When α-Ta(001) surface (8.2 Å film) is calculated with r2SCAN meta-GGA, the mean density of states in a window of roughly ±0.2 eV centred on E$_F$ is 0.734 states/eV per atom.
When rhombohedral ordered CdS$_{0.5}$Se$_{0.5}$(11$\bar{2}$0) surface (R$\bar{3}$m) (6.0 Å film) is calculated with PW91 (remark: doubtful), the mean density of states in a window of roughly ±0.2 eV centred on E$_F$ is 0.373 states/eV per atom.
We ran DFT (PBEsol) on tetragonal IrPdGe(100) surface (P4/nmm) (9.7 Å film) and found that its mean density of states in a window of roughly ±0.2 eV centred on E$_F$ is 0.620 states/eV per atom.
When the (111) surface of NiSi2 (Fm-3m) (9.3 Å film) is calculated with DFT-LDA, the mean density of states in a window of roughly ±0.2 eV centred on E$_F$ is 0.354 states/eV per atom.